DFT results

Crystal & Symmetry & Theory & E$_{form}$ [eV per atom] \\
\hline
monoclinic Tl$_2$Sn$_2$TaO$_5$ & P2$_1$/c, No. 14 & r2SCAN & -1.77 \\
AgVI3 & R3c & r2SCAN+U+rVV10 & -0.49 \\
orthorhombic InMo$_2$N$_3$ & Cmcm, No. 63 & r2SCAN & -0.15 \\
orthorhombic Mg$_5$Sn$_3$Ge$_2$P$_{10}$ & Pna2$_1$, No. 33 & r2SCAN & -0.41 \\